* Na3MnCr3S8 (space group R-3m): r²SCAN bulk modulus 56 GPa
* VCr₂Ir₃ (space group No. 65): r²SCAN nearest neighbours (Cr–Ir) 2.64 Å, nearest neighbours (V–Ir) 2.64 Å
* LaVS₃ (space group No. 62): r²SCAN electron mass (along c) 1.6 m_e, electron mass (along a) 1.9 m_e, electron mass (along b) 2.7 m_e
* C₅H₈N₄O₂ (space group No. 29): r2SCAN+rVV10 mean Bader basin volume (C) 7.3 Å³, mean Bader basin volume (H) 5.8 Å³, mean Bader basin volume (O) 15.6 Å³, mean Bader basin volume (N) 13.1 Å³
* RbTlF₄ (space group No. 57): r²SCAN volume 18.1 Å³ per atom
* Na₂Tl₃PuO₆ (space group No. 12): r2SCAN+U energy above hull 108 meV/atom, density 8.36 g/cm³
* Zr₂CO (space group No. 166): r²SCAN field gradient Vzz (O) -0.93 ×10²¹ V/m², field gradient's asymmetry (O) 0.00, quadrupole coupling size (O) 0.575 MHz, highest NQR line (O) 0.173 MHz
* BaMnP₂O₇ (space group No. 14): r2SCAN+U gap slope with pressure -14.7 meV/GPa, calculated gap slope with log volume 0.87 eV, calculated least direct gap slope with log volume 0.64 eV, log moment slope with log volume 0.02, hydrostatic bulk modulus 59.0 GPa